DFT results

According to GGA-PBE, monoclinic TiSiN₂O (Cc) (remark: doubtful) has a hole mass (harmonic mean over directions) of 2.239 m_e.

According to GGA-PBEsol, orthorhombic TaWN₂ (Pmm2) (50% unlike-species pairs, Pmm2 ordering) has a volume of 10.3 Å³/atom.

According to PET-OMAD-S (machine-learned potential), rhombohedral ZnCTe₂ (R3m) (remark: doubtful: it includes the strain energy of another functional's geometry) has a formation energy of 0.69 eV/atom.

According to HSE, cubic LiCuS (F4̄3m) (under 8 GPa pressure) has a theoretical band gap of 2.72 eV. Experimentally, LiCuS (phase not stated) has an optical gap of 2.5 eV (assuming forbidden direct transition, sputtered film, optical transmission and reflection).